First-principles data

According to r²SCAN+rVV10, Ce₂SeS₂ (space group No. 71) has a heat of formation of -2.3 eV atom⁻¹.

At the r²SCAN+rVV10 level, CePrBr5 (space group P21/m) shows a heat of formation of -2.1 eV atom⁻¹.

According to r2SCAN, PaMgSr₂S₅ (space group No. 36) has a heat of formation of -2.1 eV atom⁻¹.

At the r2SCAN level, Y2NiIr (space group P21/m) shows a heat of formation of -0.7 eV atom⁻¹.

According to r2SCAN, Al₆Ga₈Ag (space group No. 147) has a heat of formation of 0.1 eV atom⁻¹.

According to r²SCAN+rVV10, PuCs₂I₂Br₄ (space group No. 139) has a heat of formation of -1.7 eV atom⁻¹.

According to r2SCAN, HoTaO4 (space group C2/c) has a heat of formation of -3.6 eV atom⁻¹.

According to r2SCAN, NbZr₂Se₄ (space group No. 12) has a heat of formation of -1.3 eV atom⁻¹.

At the r2SCAN level, Ca₃C₃S (space group No. 8) shows a heat of formation of -0.8 eV atom⁻¹.

At the r²SCAN+rVV10 level, AuBi₃S₅ (space group No. 12) shows a heat of formation of -0.3 eV atom⁻¹.

At the r²SCAN+rVV10 level, NpBaSe₃ (space group No. 62) shows a heat of formation of -2.0 eV atom⁻¹.

According to r²SCAN+rVV10, Eu6In2NH (space group Fm-3m) has a heat of formation of -0.7 eV atom⁻¹.

At the r²SCAN+rVV10 level, SnKCsTeSe₂ (space group No. 2) shows a heat of formation of -1.0 eV atom⁻¹.

According to r2SCAN, AlAg₃Y₄ (space group No. 25) has a heat of formation of -0.3 eV atom⁻¹.

According to r²SCAN+U, PuAuCd₂O₆ (space group No. 12) has a heat of formation of -1.7 eV atom⁻¹.

At the r2SCAN level, PuSc₂K₃S₆ (space group No. 12) shows a heat of formation of -2.0 eV atom⁻¹.

At the r2SCAN level, WCe₂N₄ (space group No. 139) shows a heat of formation of -1.4 eV atom⁻¹.

At the r2SCAN level, CuIr₂Mg₅ (space group No. 55) shows a heat of formation of -0.2 eV atom⁻¹.

At the r2SCAN level, ZnCu₂Zr₃ (space group No. 227) shows a heat of formation of -0.2 eV atom⁻¹.

According to r²SCAN+U, U₃MnRb₂O₁₂ (space group No. 166) has a heat of formation of -2.8 eV atom⁻¹.

At the r²SCAN+rVV10 level, Sn₂La₆AsSe₃ (space group No. 12) shows a heat of formation of -1.8 eV atom⁻¹.

According to r²SCAN+rVV10, SnAtCl (space group No. 62) has a heat of formation of -0.8 eV atom⁻¹.

At the r2SCAN level, NiZr₄ (space group No. 12) shows a heat of formation of -0.1 eV atom⁻¹.

According to r²SCAN+rVV10, K₂BH₄ (space group No. 11) has a heat of formation of -0.4 eV atom⁻¹.

According to r2SCAN, Mg₃Ca₂ (space group No. 123) has a heat of formation of -0.1 eV atom⁻¹.

At the r2SCAN level, La2PdAu (space group P21/m) shows a heat of formation of -0.9 eV atom⁻¹.

According to r2SCAN, half-Heusler VRuSb (space group F-43m) has a heat of formation of -0.3 eV atom⁻¹.

At the r2SCAN level, Pt₃CrY₂Si₄ (space group No. 115) shows a heat of formation of -1.0 eV atom⁻¹.

At the r2SCAN level, CuPt₈Ca₃ (space group No. 160) shows a heat of formation of -0.8 eV atom⁻¹.

According to r2SCAN, Au₅SrGe₂ (space group No. 71) has a heat of formation of -0.3 eV atom⁻¹.

At the r2SCAN level, BiEu₂S₄ (space group No. 62) shows a heat of formation of -1.6 eV atom⁻¹.

According to r2SCAN, GaAuV (space group No. 11) has a heat of formation of -0.2 eV atom⁻¹.